Computed values

## germanium (100) surface in the 2×1 reconstruction with one hydrogen atom bonded to each dimer atom, C atom (in C2H6In; bonded to 3 H and In; one of 2 alike) of the adsorbed product of the step Ge-H* + InMe3 → Ge-InMe2* + CH4, coverage 0.78 × 10¹⁴ cm⁻²
r²SCAN on r²SCAN+rVV10 geometries results
remark: the product may have lower forms
ground-state QTAIM charge of C: -0.36 e
final-state partial charge on C from Bader analysis, including the charge of the core hole: -1.20 e
extra electrons in the adsorbate's Bader volumes with the core hole relative to the ground state (overestimate of charge transfer): 0.32

## antipolar orthorhombic (Pbca) ZrO2 with Si on 3.12% of the cation sites and Ti on 3.12% of the cation sites, stress-free, one quasi-random Zr30SiTiO64 cell
r²SCAN+rVV10 results
average Bader charge of Si: 3.27 e
average Bader charge of Zr: 2.69 e
average Bader charge of Ti: 2.35 e
average Bader charge of O: -1.35 e

## baddeleyite-type HfO₂, Sn_Hf–Si_Hf complex, defect charge +1, electron spin 1/2, point symmetry ~C1
r²SCAN on HSE06 geometries results
summed spin population Σρ(Hf): -0.02 electrons
summed spin population Σρ(O): 1.02 electrons
summed spin population Σρ(Si): -0.01 electrons
summed spin population Σρ(Sn): 0.00 electrons

## wurtzite GaN, Li_Ga–B_Ga complex, net spin moment: 1 μB for charge +1, 0 μB for charge 0, metastable defect configuration for charge 0
r2SCAN results
remark: the same atoms are lower as another defect; the spin is unsure; such values missed their lab check
lattice relaxation energy in charge state +1, starting from the relaxed structure of charge state 0: 0.98 eV
Huang–Rhys S of the final charge state +1 after a vertical transition at the geometry of charge state 0: 34
effective mode energy in charge state +1, one-dimensional +1/0 configuration coordinate: 26 meV
lattice relaxation energy in charge state 0, starting from the relaxed structure of charge state +1: 1.08 eV
Huang–Rhys S of the final charge state 0 after a vertical transition at the geometry of charge state +1: 33
effective mode energy in charge state 0, one-dimensional +1/0 configuration coordinate: 29 meV

## hydroxylated α-Al2O3(0001), with 15.3 bridging OH per nm², N atom (in C4H12N2Sb; bonded to 2 C and Sb; accepting an H bond from O; one of 2 alike) of the adsorbed product of the step O-H* + Sb(NMe2)3 → O-Sb(NMe2)2* + HNMe2, coverage 0.73 per nm²
HSE06 ΔSCF on r²SCAN+rVV10 geometries results
remark: its lab check passed, but had no case like this; the product may have lower forms; less sure, as electrons probably drifted into a level that the hole pulls down
N 1s BE (vs. E_vac of the adsorbate-free surface, one-point calibration to experiment): 402.59 eV

## the reaction (CH3)3CNH2* → CH3C(CH2)(CH3)NH2* + H* on Mo(110) precovered with 2.3 (Cp) per nm², 1.75 nm² cell
harmonic transition-state theory on r²SCAN+rVV10//rev-vdW-DF2 results
remark: the same calculation in rev-vdW-DF2 missed its lab check on clean surfaces' barriers; any barrier to entering the layer is left out; may be too fast, as any rise to the separated fragments isn't counted
log10(s_r) at 300 °C, with s_r the reactive sticking coefficient without blocking by the layer: -0.7

## rearranged, initially bare monoclinic ZrO₂(001) surface in which 5.6 O atoms per nm² have each been replaced by 2 F, removal of one surface atom as ZrF4(g), 1.07 nm² surface cell
rev-vdW-DF2//r²SCAN+rVV10 results
remark: not checked against measurements; an upper bound
removal energy at the easiest site found, with any ligands taken from the surface: 3.83 eV

## interstitial F in amorphous Ga-Zn-O with an Ga/Zn atomic ratio of 1/5, site where it relaxes to a fluoride ion in the -1 charge state, d(F–Ga) = 2.00 Å, d(F–Zn) = 2.04, 2.30 Å, E_F = E_C, μ_F = ½E(F₂)
HSE06 results
remark: a learned potential made the glass; not checked against measurements; one site in one model
formation energy of the defect in the -1 charge state: -3.66 eV

## Cl-doped GaN (P63mc, 1.39% of N sites substituted, 6.1×10²⁰ cm⁻³), periodic charge-neutral doping, pristine r2SCAN lattice constants, SOC not included
r2SCAN results
remark: not checked against measurements
E_F relative to the CB edge (undoped host, rigid bands, equal number of added electrons): 1.338 eV
rigid-band DOS at E_F of the host at the same n-type carrier concentration: 2e+21 per eV per cm³

## 4H-SiC (P63mc), S on C's site next to a vacancy of C, 4H polytype, charge +1, Cs symmetry
PBEsol at r²SCAN's lattice results
mean S–Si distance (defect S to 3 Si neighbours): 2.165 Å

## gaseous InMe(NH3), name: ammine(methyl)indium
binary-encounter-Bethe (BEB) theory on Hartree-Fock orbitals with an ωB97M-V threshold results
remark: this method missed its lab check
total electron-impact ionization cross section at the peak: 11.2 Å²

## amorphous indium gallium oxide with an atomic In:Ga ratio of 1:5, Ga atom (bonded to 4 O; 3.20 Å from the defect) at interstitial H (charge -1; as a hydroxyl; nearest metals Ga at 2.6 Å, Ga at 2.6 Å, Ga at 2.8 Å, Ga at 2.8 Å and In at 3.0 Å)
r2SCAN results
remark: such values missed their lab check; a learned potential made the glass; the structure isn't a minimum in HSE06; metals trap two of the electrons, and in HSE06 such forms are almost never as stable as charge +1; includes a lasting rearrangement of the glass
⁷¹Ga quadrupolar coupling constant C_Q: -16.7 MHz
EFG asymmetry parameter η: 0.24

## zinc blende GaSb, V_Sb center, overall spin moment 1 μB when the defect charge is 0, 0 μB when it is -1
r2SCAN results
remark: one charge is never the lowest (negative U); the same atoms are lower as another defect; this method missed its lab check
acceptor level (0/-) above E_v: 0.17 eV
acceptor level (0/-) below E_c: 0.25 eV

## a-InGaZnO (In:Ga:Zn = 1:2:1), O atom (neighbours In at 2.07 Å (which has 5 O), In at 2.09 Å (6 O), In at 2.12 Å (6 O)), pristine, quenched model 6, 1 eV broadening, energies calibrated against the measured ZnO peak
r²SCAN with half a core hole results
remark: not checked against measurements; a learned potential made the glass
oxygen K-edge photoabsorption cross section at peak 1 of 2: 1.06 Mb
absolute height of the 2nd of 2 peaks in the oxygen K-edge absorption spectrum: 0.88 Mb

## transition state of the gas-phase oxidative addition Rh(hfac)(CO)2 + Si2H6 → Rh(SiH3)2(hfac)(CO)2, singlet path; hfac: hexafluoroacetylacetonate
ωB97X-D3(BJ) results
imaginary frequency magnitude: 222 cm⁻¹
Hirshfeld partial charge summed over the first reactant's atoms: 0.09 e

## W atom occupying an Ti site in amorphous TiB₂, averaged over sites
r2SCAN results
remark: not checked against measurements; a learned potential made the glass
substitution energy with bulk W and bulk Ti as reference states: 1.37 eV